Relaxed structures from a DFT study of an O vacancy near the interface of Al2SiO5 on GaN(0001)

They can include metastable forms and reference structures, such as a clean host or a free molecule. Learned potentials proposed many of the starting structures, and made any amorphous part.

A periodic cell (Al30Ga75H4N75O75Si15), relaxed in r2SCAN:
274
Lattice="11.4785 0 0 -0.4415 11.47 0 0.5053 -0.5656 23.5528" pbc="T T T"
N 3.588 0.932 0.024
N 7.235 8.602 0.03
N 0.99 10.136 0.046
N 0.472 1.673 0.077
N 2.695 3.975 0.073
N 8.076 5.546 0.066
N 10.287 7.839 0.057
N 9.381 10.868 0.078
Ga 8.454 0.704 0.523
Ga 5.386 1.499 0.483
Ga 3.62 7.534 0.529
Ga 7.573 3.739 0.569
Ga 4.511 4.518 0.565
Ga 1.408 5.309 0.608
Ga 9.873 6.004 0.606
Ga 6.69 6.823 0.615
Ga 5.845 9.823 0.562
Ga 2.811 10.562 0.597
Ga 2.25 2.205 0.69
Ga 10.708 3.015 0.678
Ga 0.586 8.329 0.659
Ga 8.934 9.071 0.716
Ga -0.332 11.382 0.725
N 8.465 0.683 2.493
N 5.394 1.448 2.467
N 7.593 3.741 2.526
N 4.509 4.497 2.539
N 3.609 7.562 2.527
N 5.841 9.88 2.525
N 2.291 2.196 2.613
N 10.69 2.985 2.611
N 1.418 5.297 2.566
N 9.822 6.038 2.564
N 6.718 6.81 2.573
N 0.556 8.334 2.591
N 8.942 9.098 2.634
N 2.752 10.621 2.556
N -0.351 11.381 2.641
Ga 6.705 0.186 3.176
Ga 3.642 0.927 3.2
Ga 8.907 2.467 3.184
Ga 5.826 3.228 3.169
Ga 2.746 4.003 3.191
Ga 11.14 4.774 3.226
Ga 8.041 5.53 3.187
Ga 4.94 6.289 3.168
Ga 1.877 7.062 3.234
Ga 10.268 7.816 3.235
Ga 7.151 8.592 3.207
Ga 4.073 9.34 3.18
Ga 0.999 10.115 3.244
Ga 9.347 10.893 3.236
Ga 0.529 1.701 3.261
N 6.71 0.183 5.136
N 8.916 2.463 5.138
N 5.824 3.228 5.126
N 8.039 5.527 5.144
N 4.938 6.292 5.128
N 4.063 9.353 5.144
N 3.624 0.93 5.159
N 0.531 1.695 5.204
N 2.734 3.99 5.15
N 11.134 4.762 5.168
N 1.859 7.063 5.179
N 10.258 7.831 5.181
N 7.148 8.596 5.158
N 0.98 10.121 5.19
N 9.355 10.891 5.18
Ga 11.565 -0.09 5.844
Ga 8.471 0.69 5.806
Ga 5.383 1.453 5.792
Ga 2.304 2.209 5.819
Ga 10.679 2.977 5.8
Ga 7.589 3.738 5.773
Ga 4.501 4.511 5.774
Ga 1.424 5.273 5.802
Ga 9.808 6.04 5.788
Ga 6.698 6.803 5.774
Ga 3.635 7.57 5.8
Ga 0.545 8.343 5.837
Ga 8.913 9.1 5.809
Ga 5.82 9.867 5.798
Ga 2.746 10.618 5.832
N 5.368 1.456 7.741
N 7.588 3.734 7.726
N 4.489 4.511 7.724
N 1.422 5.275 7.746
N 9.817 6.042 7.729
N 6.691 6.804 7.724
N 3.632 7.568 7.744
N 11.553 -0.097 7.806
N 8.479 0.689 7.755
N 2.291 2.199 7.787
N 10.682 2.976 7.751
N 0.55 8.358 7.791
N 8.913 9.098 7.762
N 5.812 9.872 7.75
N 2.731 10.612 7.797
Ga 8.036 5.538 8.315
Ga 6.703 0.192 8.373
Ga 3.624 0.917 8.43
Ga 0.508 1.693 8.413
Ga 8.92 2.473 8.392
Ga 5.808 3.247 8.366
Ga 2.737 4.001 8.396
Ga 11.138 4.761 8.369
Ga 4.929 6.282 8.402
Ga 1.877 7.059 8.396
Ga 10.255 7.829 8.382
Ga 7.136 8.587 8.383
Ga 4.059 9.33 8.446
Ga 9.334 10.873 8.443
Ga 0.972 10.137 8.497
N 8.053 5.554 10.24
N 6.696 0.22 10.302
N 5.798 3.263 10.309
N 11.148 4.759 10.319
N 1.883 7.055 10.326
N 10.277 7.821 10.322
N 7.12 8.58 10.325
N 3.615 0.906 10.402
N 0.481 1.687 10.379
N 8.927 2.492 10.356
N 2.72 3.997 10.359
N 4.921 6.259 10.355
N 4.059 9.303 10.396
N 9.289 10.871 10.416
N 0.949 10.166 10.515
Ga 5.382 1.466 10.942
Ga 2.266 2.201 10.907
Ga 7.577 3.802 10.858
Ga 9.809 6.044 10.864
Ga 6.695 6.784 10.895
Ga 8.423 0.717 11.004
Ga 10.681 3.008 10.992
Ga 4.48 4.506 11.036
Ga 1.422 5.299 10.963
Ga 0.562 8.312 10.963
Ga 8.886 9.036 11.029
Ga 5.821 9.889 10.964
Ga 11.456 -0.064 11.096
Ga 3.628 7.527 11.12
Ga 2.787 10.577 11.162
H 8.987 8.781 12.527
O 7.545 3.854 12.707
O 9.769 5.695 12.711
O 6.819 6.433 12.684
O 6.009 10.345 12.685
O 5.437 1.806 12.802
O 2.201 2.068 12.768
O 0.917 8.092 12.771
O 11.001 0.401 12.949
O 8.306 1.088 12.881
O 11.081 3.17 12.891
O 4.142 4.151 12.878
O 1.192 5.44 12.859
O 3.571 7.071 12.893
O 3.265 10.332 12.908
Al 7.078 2.289 13.406
Al 0.577 1.781 13.539
Al 11.133 4.851 13.475
Al 8.166 5.455 13.524
Al 3.838 2.157 13.615
Al 2.131 6.688 13.779
Al 9.442 0.217 13.991
Si 0.481 8.809 14.169
Si 6.385 10.068 14.195
O 8.084 10.103 14.172
O 1.136 10.276 14.23
Al 6.284 7.032 14.289
Si 4.246 4.733 14.405
Si 2.774 10.674 14.424
O 10.429 8.701 14.484
O 3.463 0.795 14.629
O 8.05 7.029 14.665
O 5.872 8.63 14.694
O 5.542 5.546 14.833
O 8.762 4.492 14.878
Al 8.785 8.606 14.941
O 7.055 2.46 15.079
O 4.047 3.219 15.098
O 2.944 5.509 15.07
O 1.183 7.6 15.11
O 0.742 1.764 15.22
O 11.22 5.271 15.243
O 6.386 -0.317 15.288
O 9.62 0.818 15.578
Si 9.798 4.78 16.005
Al 0.123 6.78 16.448
Al 1.028 0.703 16.501
O 8.747 9.174 16.545
Si 6.636 2.55 16.568
Al 3.55 2.396 16.738
O 0.351 10.485 16.65
O 10.167 3.388 16.802
O 5.279 1.667 16.886
O 1.901 3.461 16.941
Al 2.856 5.066 16.93
O 9.73 6.138 16.935
Al 6.233 -0.016 16.962
Al 2.942 10.569 16.983
O 2.687 0.823 17.186
Al 9.503 1.45 17.155
O 6.774 3.938 17.31
O 1.504 6.139 17.373
O 7.59 1.397 17.471
Al 0.324 3.204 17.594
O 3.913 6.625 17.629
O 11.296 8.065 17.605
O 4.086 3.915 17.699
O 6.753 6.807 17.761
O 11.387 1.398 17.873
O 2.138 9.152 17.935
Si 0.461 9.48 17.887
O 6.742 10.127 17.937
Si 8.333 9.659 17.976
O 4.425 10.777 17.954
Al 8.486 6.704 18.238
O 9.471 -0.29 18.349
Al 2.398 7.38 18.345
Si 5.326 6.89 18.487
Al 5.595 4.096 18.601
O 8.568 8.372 18.935
O 9.193 2.489 19.058
O 11.386 4.061 19.063
O 8.878 5.242 19.224
O 4.929 8.284 19.232
Al 5.437 9.974 19.176
O 11.476 10.27 19.2
Al 10.911 0.177 19.253
Al 7.576 1.749 19.415
Si 9.819 3.998 19.511
O 5.372 5.595 19.536
O 6.227 2.83 19.644
O 7.081 0.166 20.049
O 2.083 7.015 19.971
O 10.724 0.924 20.913
O 5.343 10.004 21.027
O 10.162 3.705 21.147
O 1.778 -0.354 21.346
O 7.808 2.136 21.271
O 1.456 2.572 21.299
O 2.33 4.745 21.254
O 9.381 7.247 21.323
O 6.333 7.512 21.333
O 8.027 9.833 21.32
O 4.646 2.69 21.405
O 0.313 6.038 21.432
Si 2.388 6.382 21.425
O 2.913 9.038 21.361
Si 6.288 2.989 21.492
Al 0.479 4.225 21.514
O 6.72 4.535 21.487
Al 5.647 5.892 21.491
O 4.03 6.69 21.48
Al 4.589 8.438 21.542
O 0.211 8.662 21.457
Si 6.745 10.78 21.47
Al 9.517 2.111 21.663
Al 7.929 8.116 21.673
Al 0.871 1.01 21.779
Al 3.073 3.241 21.776
Si 1.509 9.595 21.823
Si 10.874 7.311 21.851
H 4.03 0.359 22.556
H 8.526 4.994 22.598
H 9.892 10.23 22.611
N 7.177 -0.342 23.236
N 2.304 6.529 23.346
N 6.341 2.691 23.385
N 9.48 1.923 23.501
N 11.679 4.166 23.471
N 5.465 5.722 23.516
N 4.623 8.745 23.491

A periodic cell (Al30Ga75H4N75O75Si15, charge +1, net moment 1 μB), relaxed in r2SCAN:
274
Lattice="11.4785 0 0 -0.4415 11.47 0 0.5053 -0.5656 23.5528" pbc="T T T"
N 3.587 0.925 0.017
N 10.279 7.837 0.031
N 7.234 8.609 0.044
N 0.985 10.132 0.021
N 0.473 1.665 0.064
N 2.701 3.964 0.058
N 8.071 5.544 0.056
N 9.377 10.869 0.07
Ga 8.454 0.7 0.546
Ga 5.379 1.497 0.498
Ga 7.567 3.744 0.592
Ga 4.507 4.52 0.573
Ga 1.404 5.289 0.606
Ga 9.873 6 0.6
Ga 6.698 6.824 0.632
Ga 3.628 7.526 0.555
Ga 0.577 8.323 0.644
Ga 5.841 9.825 0.587
Ga 2.802 10.562 0.606
Ga 2.252 2.198 0.692
Ga 10.706 3.006 0.683
Ga 8.942 9.073 0.723
Ga -0.336 11.375 0.724
N 8.463 0.682 2.501
N 5.391 1.45 2.467
N 7.586 3.741 2.533
N 4.507 4.494 2.533
N 3.608 7.552 2.53
N 5.838 9.878 2.533
N 2.288 2.193 2.608
N 10.685 2.98 2.607
N 1.415 5.287 2.555
N 9.819 6.031 2.554
N 6.717 6.805 2.576
N 0.554 8.326 2.572
N 8.941 9.094 2.632
N 2.747 10.617 2.554
N -0.355 11.375 2.633
Ga 6.702 0.186 3.18
Ga 3.638 0.926 3.2
Ga 8.903 2.465 3.196
Ga 5.821 3.227 3.181
Ga 2.744 3.999 3.195
Ga 11.137 4.769 3.227
Ga 8.041 5.527 3.197
Ga 4.942 6.279 3.18
Ga 1.871 7.051 3.227
Ga 10.266 7.808 3.23
Ga 7.15 8.589 3.212
Ga 4.068 9.336 3.184
Ga 0.993 10.107 3.238
Ga 9.343 10.889 3.239
Ga 0.525 1.698 3.257
N 6.707 0.181 5.133
N 5.821 3.228 5.135
N 4.938 6.275 5.133
N 4.062 9.345 5.141
N 3.623 0.931 5.155
N 0.525 1.696 5.195
N 8.911 2.463 5.15
N 2.735 3.987 5.151
N 11.134 4.757 5.17
N 8.038 5.522 5.15
N 1.854 7.05 5.169
N 10.252 7.822 5.173
N 7.145 8.588 5.157
N 0.973 10.114 5.182
N 9.346 10.887 5.178
Ga 11.556 -0.088 5.822
Ga 8.463 0.687 5.809
Ga 5.384 1.451 5.787
Ga 2.297 2.208 5.809
Ga 10.677 2.975 5.803
Ga 7.583 3.737 5.787
Ga 4.495 4.5 5.796
Ga 1.424 5.261 5.808
Ga 9.807 6.033 5.788
Ga 6.696 6.799 5.776
Ga 3.631 7.556 5.781
Ga 0.54 8.329 5.818
Ga 8.91 9.093 5.8
Ga 5.822 9.866 5.788
Ga 2.743 10.617 5.812
N 5.377 1.457 7.736
N 7.58 3.738 7.75
N 9.813 6.035 7.734
N 6.684 6.802 7.728
N 3.629 7.548 7.72
N 5.82 9.872 7.742
N 11.533 -0.086 7.782
N 8.465 0.689 7.766
N 2.277 2.196 7.777
N 10.682 2.976 7.763
N 4.479 4.491 7.761
N 1.425 5.256 7.763
N 0.542 8.339 7.771
N 8.906 9.093 7.755
N 2.73 10.616 7.78
Ga 8.03 5.546 8.317
Ga 6.69 0.189 8.382
Ga 3.629 0.939 8.384
Ga 0.507 1.689 8.41
Ga 8.917 2.474 8.383
Ga 5.805 3.23 8.396
Ga 2.726 3.97 8.43
Ga 11.135 4.762 8.373
Ga 4.926 6.275 8.402
Ga 1.88 7.049 8.374
Ga 10.243 7.824 8.365
Ga 7.134 8.582 8.38
Ga 4.066 9.311 8.376
Ga 0.947 10.133 8.415
Ga 9.325 10.868 8.42
N 6.681 0.214 10.333
N 11.15 4.768 10.344
N 8.05 5.578 10.254
N 1.889 7.045 10.309
N 10.257 7.824 10.311
N 7.117 8.578 10.333
N 4.069 9.278 10.317
N 3.639 0.932 10.351
N 0.48 1.676 10.404
N 8.932 2.498 10.364
N 5.809 3.232 10.365
N 2.701 3.925 10.434
N 4.915 6.253 10.357
N 0.912 10.167 10.412
N 9.278 10.866 10.402
Ga 7.588 3.825 10.823
Ga 9.808 6.054 10.87
Ga 6.676 6.789 10.918
Ga 0.553 8.319 10.876
Ga 5.805 9.876 10.924
Ga 2.766 10.57 10.87
Ga 8.426 0.717 10.961
Ga 5.368 1.45 11.032
Ga 2.272 2.1 10.978
Ga 10.692 3.012 10.972
Ga 4.482 4.494 11.04
Ga 1.442 5.295 10.953
Ga 8.881 9.037 11.022
Ga 11.439 -0.08 11.068
Ga 3.628 7.535 11.097
H 8.979 8.837 12.544
O 3.136 10.599 12.639
O 7.636 3.944 12.695
O 9.806 5.734 12.747
O 6.834 6.507 12.731
O 0.882 8.213 12.674
O 5.842 10.21 12.701
O 1.946 1.221 12.846
O 4.203 4.343 12.842
O 8.312 1.1 12.866
O 5.602 1.71 12.928
O 11.152 3.177 12.921
O 1.253 5.495 12.865
O 3.608 7.258 12.911
O 10.852 0.317 12.997
Al 7.227 2.394 13.324
Al 11.199 4.89 13.447
Al 8.194 5.537 13.547
Al 0.368 1.678 13.604
Si 2.675 -0.085 13.655
Al 2.268 6.658 13.796
Al 9.345 0.197 14.002
Si 0.514 8.844 14.088
Si 6.264 10.025 14.192
O 7.95 10.127 14.216
O 1.085 10.364 14.23
Si 4.323 4.617 14.393
Al 6.253 7.035 14.352
O 10.482 8.712 14.528
Al 5.041 1.443 14.627
O 8.045 7.087 14.716
O 3.558 0.488 14.886
O 8.707 4.526 14.94
O 5.581 5.499 14.882
O 5.82 8.637 14.856
Al 8.809 8.651 14.924
O 6.804 2.396 15.006
O 1.275 7.649 15.022
O 4.162 3.103 15.119
O 3.025 5.454 15.074
O 6.161 -0.205 15.187
O 11.225 5.336 15.217
O 0.779 1.736 15.255
O 9.533 0.933 15.546
Si 9.812 4.849 16.001
Al 0.185 6.859 16.35
O 8.86 9.378 16.473
Al 1.159 0.854 16.617
Si 6.656 2.581 16.577
O 5.259 1.66 16.747
Al 3.536 2.617 16.824
O 10.213 3.445 16.775
O 1.053 10.618 16.804
O 1.917 3.599 16.949
Al 2.918 5.215 16.917
O 9.783 6.201 16.942
Al 6.237 -0.028 16.953
Al 9.523 1.526 17.156
O 6.807 3.969 17.272
O 7.551 1.399 17.407
O 1.548 6.278 17.358
O 11.328 8.237 17.378
O 2.746 1.124 17.459
Al 0.339 3.308 17.607
O 3.958 6.695 17.644
Al 2.753 10.859 17.596
O 4.147 4.043 17.714
O 6.805 6.841 17.708
O 6.743 10.147 17.83
O 11.413 1.444 17.869
Si 0.566 9.501 17.927
Si 8.365 9.733 17.909
O 4.436 10.863 18.022
Al 8.521 6.737 18.228
O 2.204 9.179 18.247
O 9.434 -0.191 18.329
Si 5.402 6.959 18.471
Al 2.482 7.392 18.454
Al 5.674 4.174 18.621
O 8.611 8.435 18.834
O 9.172 2.496 18.973
O 11.366 4.094 19.081
O 11.389 10.335 19.098
O 8.852 5.245 19.19
O 5.016 8.362 19.179
Al 5.538 10.045 19.228
Al 10.854 0.25 19.273
Al 7.567 1.731 19.416
Si 9.793 4.006 19.51
O 5.451 5.673 19.52
O 6.218 2.811 19.568
O 7.051 0.111 19.982
O 2.063 6.964 20.024
O 10.696 0.939 20.921
O 10.111 3.678 21.128
O 5.334 10.025 21.064
O 7.784 2.085 21.237
O 1.732 -0.38 21.276
O 1.447 2.558 21.267
O 2.33 4.731 21.267
O 9.361 7.295 21.278
O 6.339 7.54 21.338
O 2.921 9.051 21.336
O 8.017 9.85 21.292
O 4.639 2.647 21.365
O 6.698 4.507 21.439
O 0.216 5.988 21.401
O 0.223 8.634 21.407
Si 6.264 2.966 21.524
Al 0.46 4.217 21.52
Al 5.679 5.911 21.52
Si 2.44 6.357 21.471
O 4.061 6.699 21.459
Si 6.741 10.793 21.499
Al 4.593 8.459 21.594
Al 9.489 2.103 21.703
Al 7.925 8.142 21.714
Al 0.869 1 21.779
Al 3.069 3.216 21.77
Si 10.855 7.297 21.826
Si 1.505 9.581 21.808
H 4.04 0.353 22.549
H 8.523 4.99 22.589
H 9.884 10.234 22.604
N 7.179 -0.331 23.24
N 2.308 6.519 23.33
N 6.337 2.689 23.373
N 9.465 1.922 23.518
N 11.674 4.151 23.459
N 5.476 5.722 23.506
N 4.618 8.74 23.507

A periodic cell (Al30Ga75H4N75O75Si15), relaxed in r2SCAN:
274
Lattice="11.4785 0 0 -0.4415 11.47 0 0.5053 -0.5656 23.5528" pbc="T T T"
N 3.601 0.933 0.015
N 7.242 8.584 0.034
N 1.004 10.135 0.031
N 0.487 1.667 0.069
N 2.709 3.973 0.083
N 8.088 5.541 0.064
N 10.297 7.842 0.053
N 9.392 10.861 0.073
Ga 8.466 0.701 0.512
Ga 5.405 1.493 0.468
Ga 3.631 7.544 0.533
Ga 7.591 3.73 0.563
Ga 4.524 4.517 0.573
Ga 1.427 5.309 0.624
Ga 9.883 6.005 0.608
Ga 6.697 6.812 0.623
Ga 5.863 9.826 0.557
Ga 2.822 10.567 0.594
Ga 2.263 2.201 0.691
Ga 10.723 3.006 0.681
Ga 0.594 8.332 0.66
Ga 8.941 9.068 0.717
Ga -0.322 11.378 0.718
N 8.471 0.681 2.485
N 5.404 1.445 2.458
N 7.603 3.739 2.522
N 4.518 4.498 2.545
N 3.616 7.568 2.527
N 5.848 9.879 2.521
N 2.3 2.192 2.612
N 10.7 2.981 2.61
N 1.429 5.298 2.575
N 9.827 6.038 2.564
N 6.723 6.807 2.578
N 0.562 8.336 2.591
N 8.946 9.097 2.633
N 2.76 10.621 2.55
N -0.344 11.378 2.634
Ga 6.712 0.184 3.175
Ga 3.653 0.926 3.198
Ga 8.914 2.463 3.181
Ga 5.834 3.224 3.166
Ga 2.754 3.999 3.194
Ga 11.146 4.773 3.223
Ga 8.046 5.527 3.187
Ga 4.945 6.291 3.173
Ga 1.886 7.066 3.236
Ga 10.273 7.817 3.236
Ga 7.154 8.592 3.208
Ga 4.081 9.343 3.183
Ga 1.007 10.117 3.243
Ga 9.352 10.892 3.232
Ga 0.538 1.697 3.26
N 6.71 0.18 5.136
N 8.917 2.461 5.134
N 5.826 3.224 5.125
N 8.038 5.529 5.142
N 4.939 6.296 5.132
N 4.065 9.355 5.145
N 3.629 0.928 5.156
N 0.535 1.693 5.201
N 2.737 3.987 5.15
N 11.136 4.761 5.161
N 1.864 7.066 5.18
N 10.258 7.832 5.18
N 7.144 8.598 5.159
N 0.985 10.123 5.186
N 9.357 10.891 5.176
Ga 11.568 -0.093 5.841
Ga 8.47 0.688 5.805
Ga 5.384 1.449 5.799
Ga 2.31 2.204 5.82
Ga 10.682 2.976 5.791
Ga 7.59 3.738 5.768
Ga 4.504 4.512 5.77
Ga 1.426 5.273 5.794
Ga 9.808 6.038 5.78
Ga 6.699 6.807 5.779
Ga 3.637 7.576 5.809
Ga 0.548 8.346 5.835
Ga 8.909 9.101 5.806
Ga 5.817 9.867 5.811
Ga 2.749 10.619 5.838
N 10.68 2.976 7.739
N 7.586 3.739 7.718
N 4.489 4.516 7.719
N 1.42 5.273 7.735
N 9.812 6.038 7.717
N 6.688 6.812 7.732
N 11.552 -0.1 7.8
N 8.471 0.687 7.755
N 5.366 1.451 7.75
N 2.293 2.194 7.787
N 3.63 7.579 7.755
N 0.549 8.361 7.783
N 8.899 9.099 7.758
N 5.799 9.87 7.767
N 2.728 10.613 7.798
Ga 8.031 5.542 8.312
Ga 6.698 0.185 8.387
Ga 0.505 1.692 8.401
Ga 8.917 2.476 8.375
Ga 5.805 3.248 8.355
Ga 2.736 4.001 8.383
Ga 11.136 4.761 8.356
Ga 4.925 6.288 8.404
Ga 1.872 7.058 8.385
Ga 10.249 7.828 8.357
Ga 7.125 8.595 8.403
Ga 9.334 10.872 8.434
Ga 3.619 0.906 8.456
Ga 4.041 9.344 8.486
Ga 0.977 10.139 8.511
N 8.044 5.563 10.238
N 6.693 0.208 10.326
N 8.919 2.498 10.336
N 5.798 3.269 10.295
N 2.718 4 10.339
N 11.142 4.759 10.305
N 1.873 7.048 10.312
N 10.263 7.815 10.283
N 3.61 0.896 10.427
N 0.471 1.686 10.361
N 4.913 6.264 10.361
N 7.106 8.595 10.361
N 4.034 9.321 10.444
N 9.282 10.869 10.404
N 0.946 10.161 10.512
Ga 7.573 3.807 10.844
Ga 9.807 6.048 10.848
Ga 5.376 1.473 10.928
Ga 2.258 2.2 10.88
Ga 6.686 6.787 10.907
Ga 0.544 8.312 10.921
Ga 8.429 0.727 10.976
Ga 10.672 3.008 10.97
Ga 4.474 4.504 11.017
Ga 1.417 5.293 10.951
Ga 8.897 9.032 11.015
Ga 5.798 9.895 11.01
Ga 11.46 -0.074 11.073
Ga 3.607 7.529 11.108
Ga 2.78 10.566 11.377
H 9.061 8.74 12.503
O 2.151 2.165 12.739
O 7.558 3.86 12.692
O 9.775 5.711 12.698
O 6.801 6.422 12.695
O 0.782 7.998 12.726
O 5.444 1.852 12.776
O 5.666 10.315 12.778
O 10.976 0.415 12.907
O 8.27 1.077 12.851
O 11.025 3.172 12.874
O 4.13 4.164 12.87
O 1.205 5.397 12.851
O 3.516 7.153 12.9
Al 7.077 2.303 13.393
Al 0.544 1.799 13.497
Al 3.814 2.178 13.54
Al 11.127 4.847 13.457
Al 8.177 5.453 13.507
Al 2.109 6.661 13.778
Al 9.417 0.188 13.928
Si 2.728 10.611 13.949
O 8.007 10.093 14.022
O 1.095 10.232 14.006
Si 0.41 8.773 14.102
Si 6.315 10.065 14.215
O 3.476 0.67 14.312
Al 6.293 7 14.317
Si 4.237 4.704 14.409
O 10.378 8.805 14.509
O 8.069 7.003 14.656
O 5.528 5.519 14.848
O 5.942 8.6 14.751
O 8.761 4.48 14.858
Al 8.713 8.629 14.889
O 7.07 2.459 15.071
O 4.029 3.166 15.071
O 2.932 5.484 15.063
O 1.113 7.577 15.06
O 0.748 1.764 15.174
O 11.221 5.241 15.234
O 6.441 -0.308 15.329
O 3.255 9.864 15.313
O 9.644 0.749 15.521
Si 9.796 4.748 15.988
Al 1.102 0.726 16.447
Al 0.107 6.771 16.429
O 8.583 9.253 16.467
Si 6.688 2.543 16.571
O 0.731 10.472 16.604
Al 3.599 2.427 16.743
O 10.157 3.334 16.757
O 5.32 1.673 16.905
O 1.908 3.456 16.933
Al 2.838 5.064 16.922
O 9.735 6.102 16.93
Al 2.849 10.5 16.901
Al 6.184 -0.02 16.983
O 2.786 0.847 17.024
Al 9.516 1.39 17.089
O 6.794 3.939 17.308
O 1.495 6.16 17.368
O 7.642 1.416 17.472
Al 0.318 3.185 17.548
O 11.226 8.132 17.475
O 3.919 6.56 17.596
O 4.1 3.916 17.685
O 11.427 1.361 17.815
O 6.755 6.783 17.767
Si 0.521 9.451 17.85
Si 8.296 9.671 17.947
O 4.35 10.722 17.897
O 2.162 9.067 17.975
O 6.702 10.163 18.021
Al 8.495 6.684 18.229
O 9.491 -0.295 18.288
Al 2.451 7.337 18.365
Si 5.318 6.828 18.469
Al 5.607 4.073 18.597
O 8.592 8.37 18.863
O 11.403 4.077 18.991
O 9.254 2.499 19.084
Al 5.317 9.869 19.105
O 0.007 10.286 19.107
Al 10.911 0.181 19.226
O 8.9 5.244 19.237
O 4.85 8.202 19.206
Al 7.637 1.804 19.434
Si 9.865 4.011 19.508
O 5.355 5.563 19.537
O 6.239 2.821 19.643
O 2.092 6.989 19.981
O 7.268 0.252 20.139
O 10.743 0.923 20.892
O 5.386 10.01 20.931
O 10.239 3.719 21.139
O 1.769 -0.362 21.315
O 7.858 2.279 21.284
O 1.48 2.57 21.307
O 2.352 4.74 21.278
O 9.399 7.231 21.312
O 6.332 7.518 21.317
O 2.937 9.069 21.335
O 8.06 9.783 21.326
O 4.669 2.702 21.408
Si 2.391 6.376 21.444
O 0.229 8.656 21.436
Si 6.8 10.762 21.438
Si 6.311 3.016 21.5
O 6.713 4.568 21.49
Al 5.634 5.905 21.503
O 0.346 6.038 21.452
O 4.03 6.709 21.493
Al 4.605 8.456 21.543
Al 9.551 2.133 21.648
Al 0.515 4.225 21.56
Al 7.939 8.082 21.687
Al 0.882 1.007 21.77
Al 3.097 3.236 21.788
Si 10.889 7.309 21.85
Si 1.524 9.596 21.808
H 4.041 0.361 22.548
H 8.531 4.992 22.596
H 9.896 10.218 22.607
N 7.194 -0.359 23.217
N 6.355 2.695 23.389
N 2.316 6.531 23.358
N 9.502 1.917 23.49
N 11.698 4.165 23.493
N 5.468 5.726 23.524
N 4.638 8.757 23.479
